formula, space group, method, remark, ΔEf [eV atom⁻¹]
CdRhPdZn, F-43m, r²SCAN, -, -0.38
Sc3LaAl8, P3m1, HSE06, doubtful: it includes the strain energy of another functional's geometry, -0.50
CdGa4P4S, R3m, PET-MAD-S 1.6 (machine-learned potential), -, -0.56
PbMg3SeTe3, Pmm2, HSE06, -, -0.88